First-principles data

At the PBE0@PBE level, monoclinic WMoS3Se (Cm, #8) (applied [001]–[010] shear of +6.75%) shows a theoretical smallest direct gap of 2.830 eV.
According to GLLB-SC, tetragonal OsGa3 (P42/mnm, #136) has a theoretical smallest direct gap of 1.413 eV.
At the GFN1-xTB (tight binding) level, rock-salt SiC (Fm-3m) shows a theoretical smallest direct gap of 6.025 eV. Experiment gives SiC (cubic, F-43m) a smallest direct gap of 6.0 eV (300 K).
According to r2SCAN meta-GGA, TiP2S6 (Fdd2) has a theoretical smallest direct gap of 1.723 eV.
According to DFT (PBEsol), SnSi2O6 (C2) (at 6 GPa) has a theoretical smallest direct gap of 3.489 eV.
According to PBE0@PBE, hexagonal Y2AlN3 (P63mc, #186) has a theoretical smallest direct gap of 4.047 eV.
According to PBE+U, orthorhombic K2AgSb (Cmcm, #63) has a theoretical smallest direct gap of 1.392 eV.
According to HSE06@PBE, trigonal ZnS (P3m1, #156) has a theoretical smallest direct gap of 3.167 eV. In experiments on ZnS (zincblende, F-43m), the band gap is 3.54 eV (300 K, direct).
At the revTPSS level, MgCdF4 (Cmmm) shows a theoretical smallest direct gap of 4.599 eV.
At the rev-vdW-DF2 level, orthorhombic SnPbSeTe (Pmn21, #31) (at 1.5 gigapascals) shows a theoretical smallest direct gap of 0.542 eV.
According to HSE06 hybrid DFT, tetragonal ordered Hf0.5Ti0.5O2 (P-4m2, #115) (at 12 gigapascals) has a theoretical smallest direct gap of 4.027 eV.
According to HSE06@PBE, rhombohedral Zr3Sn3N8 (R3m, #160) (lattice fixed to that of Zr3Ge3N8) has a theoretical smallest direct gap of 1.713 eV.
At the r2SCAN meta-GGA level, orthorhombic ordered Sn0.5Ge0.5O2 (Cmmm, #65) (-0.75% [010] uniaxial strain) shows a theoretical smallest direct gap of 1.768 eV.
According to DFT-LDA, tetragonal SrAl2ZrO6 (P4/mmm, #123) has a theoretical smallest direct gap of 2.312 eV.
At the rev-vdW-DF2 level, rhombohedral SnPbSTe (R3m, #160) (at 1.5 gigapascals) (remark: doubtful: the gap is so narrow that the bands may be crossed or inverted) shows a theoretical smallest direct gap of 0.111 eV.
According to HSE06@PBE, tetragonal Sr2HfZrO6 (P4/mmm, #123) has a theoretical smallest direct gap of 5.686 eV.
According to DFT (PBE), hexagonal La2O3 (P6/mmm, #191) has a theoretical smallest direct gap of 2.069 eV. In the lab, La2O3 (C-form, Ia-3) shows an optical gap of 5.6 eV (film, onset of strong absorption, UV absorption edge).
At the GW (G0W0 from PBE) level, trigonal Zn3SSeTe (P3m1, #156) shows a theoretical smallest direct gap of 1.242 eV.
At the DFT (PBEsol) level, tetragonal YCd4SbO4 (P4/mmm, #123) (at 7.5 gigapascals) shows a theoretical smallest direct gap of 0.299 eV.
According to GW (G0W0 from PBE), orthorhombic VSbO5 (Amm2, #38) has a theoretical smallest direct gap of 2.093 eV.
At the HSE06 hybrid DFT level, orthorhombic CuGaAsCl (I212121, #24) ((100) in-plane biaxial strain of -2.4%) shows a theoretical smallest direct gap of 1.482 eV.
At the mBJ level, monoclinic Hf2ZrTiO8 (Pm, #6) shows a theoretical smallest direct gap of 4.056 eV.
At the HSE06@PBE level, trigonal GeBi2Sb2Te7 (P3m1, #156) ((0001) in-plane biaxial strain of +1%) (remark: doubtful: the step to a band edge, which was taken from another method's bands, may not hold here) shows a theoretical smallest direct gap of 0.396 eV.
According to HSE06@PBE, tetragonal HfSnSi2O8 (I-4m2, #119) (-1.5% uniaxial deformation along [001], cell otherwise fixed) has a theoretical smallest direct gap of 4.976 eV.
According to HSE06@PBE, triclinic YIn2Ga9N12 (P1, #1) ((010) in-plane biaxial strain of +3%) has a theoretical smallest direct gap of 1.897 eV.
At the r2SCAN meta-GGA level, zinc blende AlAs ((110) in-plane biaxial strain of +0.8%) shows a theoretical smallest direct gap of 2.469 eV. As measured, unstrained AlAs (F-43m) has a smallest direct gap of 3.1 eV (0 K, at zone centre).
According to HSE06@PBE, orthorhombic GaB2P3 (Cmc21, #36) has a theoretical smallest direct gap of 1.231 eV.
According to mBJ, Hg2Al3InSe8 (C2) has a theoretical smallest direct gap of 2.139 eV.
At the HSE06@PBE level, orthorhombic BiSbSe3 (Pnma, #62) shows a theoretical smallest direct gap of 1.250 eV.
At the HSE06@PBE level, a sheet of In3Al2GaSe6 (lattice fixed to that of In3Al2GaS6) shows a theoretical smallest direct gap of 2.116 eV.
According to revPBE, cubic TiO2 (Fm-3m, #225) (lattice fixed to that of HfO2) has a theoretical smallest direct gap of 1.482 eV. When unstrained TiO2 (anatase, I41/amd) is measured, the smallest direct gap is 3.5 eV.
According to PBE0, Ba2TiSnO6 (Fm-3m) has a theoretical smallest direct gap of 5.401 eV.